Simulation summary

α-cristobalite SiO₂(101) surface with a single-silanol density of 4.9 nm⁻², reaction O-Ru(EtCp)* + O3 → O-Ru(EtCpO3)* (oxidant's insertion; following O-H* + Ru(EtCp)(dmpd) → O-Ru(EtCp)* + Hdmpd; the grafted Ru is bonded to one O and one OH of the surface; dmpd = 2,4-dimethylpentadienyl), in-plane supercell area 1.63 nm² by HSE06-D3(BJ)//r2SCAN+rVV10 (remark: not checked against measurements) → overall reaction energy, from the separated reactants to the product -1.43 eV